Simulation summary

Compound & Space group & Method & Result \\
\hline
Rb₃AgF₆ & P2₁/c & r²SCAN & average net Bader charge per Rb atom 0.91 e; average net Bader charge per Ag atom 1.57 e; average net Bader charge per F atom -0.72 e \\
RbBaCoH6 & F-43m & r²SCAN & average net Bader charge per Rb atom 0.78 e; average net Bader charge per Ba atom 1.52 e; average net Bader charge per Co atom 0.45 e; average net Bader charge per H atom -0.46 e \\
SrLa₂Zn & P4/mmm & r²SCAN & average net Bader charge per Sr atom 0.95 e; average net Bader charge per La atom 0.28 e; average net Bader charge per Zn atom -1.51 e \\
SrSc₂Pt₃ & P4/mmm & r²SCAN & average net Bader charge per Sr atom 1.31 e; average net Bader charge per Sc atom 1.68 e; average net Bader charge per Pt atom -1.56 e \\
Ca5Bi6O8Br12 & Immm & r²SCAN & average net Bader charge per Ca atom 1.58 e; average net Bader charge per Bi atom 1.88 e; average net Bader charge per O atom -1.27 e; average net Bader charge per Br atom -0.75 e \\
Al2C & P63/mmc & r²SCAN & average net Bader charge per C atom -3.27 e \\
C₁₆H₁₀Fe₂N₂O₅S & P-1 & r2SCAN+rVV10 & average net Bader charge per N atom -1.31 e; average net Bader charge per H atom 0.09 e; average net Bader charge per Fe atom 0.87 e; average net Bader charge per C atom 0.40 e; average net Bader charge per O atom -1.22 e; average net Bader charge per S atom -0.29 e \\
TiSi2-type TiGe₂ & - & r²SCAN & average net Bader charge per Ti atom 1.27 e; average net Bader charge per Ge atom -0.63 e \\